Compound, Space group, Case, Method, Remark, Result
MgCr2Te4, I41/amd, "Co replacing Cr, site fraction 1/8", r2SCAN, -, net spin moment of the cell 21 μB; largest spin moment on one atom 3.285 μB
Y3In3ZrTe8, R-3m, -, SG4, -, elastic constant C33 51.77 GPa; elastic constant C44 30.76 GPa; Poisson's ratio (Hill average) 0.182
Co6Zn2CdSi3, Cmmm, -, r2SCAN, -, density of states within about 0.4 eV of the Fermi level 0.510 states/eV per atom; shear modulus (Hill average) 98.73 GPa; Young's modulus (Hill average) 253.1 GPa; energy of mixing from Co2ZnSi and Co2CdSi in the P4/mmm structure 19.98 meV/atom; Poisson's ratio (Hill average) 0.282; longitudinal speed of sound in a polycrystal 6.264 km/s
Cu2ZnSnS4, I-4, "Sc replacing Sn, site fraction 1/4", r2SCAN, -, lattice constant a 5.393 Å; lattice constant c 10.89 Å; mean distance from the doped site to its 4 nearest neighbours 2.450 Å; change in volume per atom -0.181 %
Cs3PSe2S, Cm, -, HSE06, -, volume 38.5 Å³/atom
Rb2AgVSe4, Fddd, "(100) facet, t_film = 5.9 Å", r2SCAN, -, ionization energy 3.94 eV
CrPt6Ga, P4/mmm, "Mn substituting for Ga, 1 in 4", r2SCAN, -, density of states within about 0.4 eV of the Fermi level 0.899 states/eV per atom; spin polarisation near the Fermi level 37.84 %; net spin moment of the cell 16.55 μB; largest spin moment on one atom 4.193 μB
HfTa3Si2, Fmm2, "(110) facet, t_film = 8.8 Å", AM05, -, density of states within about 0.2 eV of the Fermi level 0.612 states/eV per atom
N2S3Cl2, P21, "sheet, 2 monolayers", HSE03, -, calculated smallest direct gap 2.539 eV; hole mass (harmonic mean over directions) 1.784 m_e
Ti3S, Cmcm, "Cl replacing S, site fraction 1/6", N12, -, substitution energy 2.49 eV
Sc3RuGa2Al3, P-62m, -, r2SCAN, -, volume 17.6 Å³/atom
delta-Al3Ni2, -, "Ge replacing Ni, site fraction 1/12", PBEsol, -, density of states within about 0.4 eV of the Fermi level 0.228 states/eV per atom
Rh2PdAl3, P4/mmm, "Hg replacing Al (8-fold site), Hg doping level: 16.7%", WC, -, density of states within about 0.4 eV of the Fermi level 0.318 states/eV per atom
InGaO3, Cmc21, -, TASK, -, onset of strong absorption (10 per μm) 4.679 eV; reflectance at 589 nm 8.525 %; refractive index at 589 nm 1.825; extinction coefficient at 589 nm 0.000; refractive index at 193 nm 1.969; extinction coefficient at 193 nm 0.343
ordered Al1.5In0.5Cu, Fmm2, -, LDA, doubtful: it includes the strain energy of another functional's geometry, energy of mixing from Al2Cu and In2Cu in the I4/mcm structure 49.63 meV/atom
SrMg6Al2, P4/mmm, "neutral Mg monovacancy (site 2 of 3), 72-atom cell, chemical potentials of the pure elements", optB88-vdW, doubtful: it includes the strain energy of another functional's geometry, defect formation energy 0.68 eV
Y3Sc2Al2N7, C2/m, "As replacing N (next to 3 Al and 3 Y), site fraction 1/21", MACE-MPA-0 (machine-learned potential), -, substitution energy 2.23 eV
CdCl2-type CdBr2, R-3m, "sheet, 5 monolayers", HSE06@PBE, -, ionization energy 7.96 eV
Rb2Co2NiS4, Fmmm, "(110) facet, t_film = 9.8 Å", PBEsol, -, work function 3.49 eV
PrCu2Ge2, I4/mmm, "(100) surface, 4.1 Å film", r2SCAN, -, net moment 0.48 μB/atom
Au5Cu4Ge, P4/mmm, "(110) surface, 8.8 Å film", BEEF-vdW, doubtful, density of states within about 0.2 eV of the Fermi level 0.335 states/eV per atom
LaTlSeTe, R3m, "(11-20) facet, t_film = 8.9 Å", r2SCAN, -, calculated smallest direct gap 2.193 eV
Bi4SeS3Cl4, Pm, -, r2SCAN+D4, -, volume 26.7 Å³/atom
A-type Y2O3, P-3m1, "Rh replacing Y, site fraction 1/12", rev-vdW-DF2, doubtful: it includes the strain energy of another functional's geometry, substitution energy 8.51 eV